Simulation summary

Formula	System	Functional	Remark	Optical dielectric constant along the a axis	ε^∞_bb	Optical permittivity ε∞ along c
anatase TiO2	(001) film at 0% biaxial strain, space group I41/amd, the ideal anatase cell's axes a ≤ b	DFT-LDA	the same calculation in PBEsol on the r2SCAN+rVV10 structure missed its lab check	6.90	6.90	6.28